Calculations on the complex formed by Zr-site Si and Zr-site Ta in monoclinic ZrO$_2$ (charge 0, spin 1/2, about C1 symmetry, nucleus: Zr with 7 O at 2.04 to 2.28 Å, 3.47 Å from the atom with the most spin) with r²SCAN on HSE06 geometries (remark: hardly checked against measurements for such a metal; this charge is never the stable one; the isotropic part lacks core polarization; in a test radical the isotropic part was over 25% off the all-electron value) yield an axial ⁹¹Zr hyperfine coupling b (A∥ = a + 2b) of -1.18 MHz. Calculations on the complex formed by Hf-site W and a vacancy on the O sublattice in HfZrO$_4$ (No. 7) (polar orthorhombic phase, Hf and Zr in alternate (001) planes, charge +1, spin 1/2, on the O site with 2 Hf and 2 Zr at a mean 2.19 Å, about C1 symmetry, nucleus: Zr with 6 O at 2.03 to 2.34 Å, 3.35 Å from the atom with the most spin) with r²SCAN on HSE06 geometries (remark: hardly checked against measurements for such a metal; the isotropic part lacks core polarization; in a test radical the isotropic part was over 25% off the all-electron value) yield an axial ⁹¹Zr hyperfine coupling b (A∥ = a + 2b) of 0.92 MHz.